{"formula": "α-cristobalite SiO2(101) with 4.9 single Si-OH groups per nm²", "case": "reaction O-Hf(C5H5)(NMe2)2* + H → O-Hf(C5H5)(NMe2)* + HNMe2 (ligand's removal by a hydrogen atom; following O-H* + HfCp(NMe2)3 → O-Hf(C5H5)(NMe2)2* + HNMe2; the grafted Hf is bonded to one O of the surface), 1.63 nm² supercell", "xc": "HSE06-D3(BJ)//r2SCAN+rVV10", "remark": "not checked against measurements; other bonds change too", "backward barrier from the adsorbed products [eV]": 1.17, "energetic span δE, max(Ej − Ei) with state j after state i, desorption included [eV]": 1.06}
{"formula": "amorphous In-Ga-Zn oxide (In:Ga:Zn = 1:1:4)", "case": "Zn atom (bonded to 5 O; 3.94 Å from the defect) at interstitial H (charge -1; as a hydroxyl; nearest metals Zn at 2.2 Å, Zn at 2.4 Å, Zn at 2.4 Å, Ga at 2.6 Å and In at 2.9 Å)", "xc": "LAK on r2SCAN geometries", "remark": "such values missed their lab check; a learned potential made the glass; it may ionize in a larger cell; metals trap two of the electrons, and in HSE06 such forms are almost never as stable as charge +1", "QCC C_Q for Zn-67 [MHz]": -26.7}